Computed values

Formula & Case & Functional & Remark & ⁷¹Ga QCC (C_Q) [MHz] \\
\hline
a-InGaZnO$_{4}$ (cooling rate 3 K/ps) & Ga atom (bonded to 5 O; 3.98 Å from the defect) at interstitial H (charge -1; as H on metal; nearest metals Zn at 1.8 Å, In at 1.9 Å, Zn at 2.5 Å, In at 3.4 Å and Zn at 3.5 Å) & LAK on r2SCAN geometries & such values missed their lab check; a learned potential made the glass; usually not the lowest form at this charge; includes a lasting rearrangement of the glass & 13.2 \\
Ga$_{2}$O$_{3}$ in the amorphous phase & Ga atom (bonded to 5 O; 3.91 Å from the defect) at an O vacancy (charge 0; the missing O was bonded to 2 Ga; nearest metals Ga at 1.3 Å, Ga at 1.6 Å, Ga at 3.0 Å, Ga at 3.5 Å and Ga at 3.7 Å) & LAK on r2SCAN geometries & such values missed their lab check; a learned potential made the glass; includes a lasting rearrangement of the glass & 14.6 \\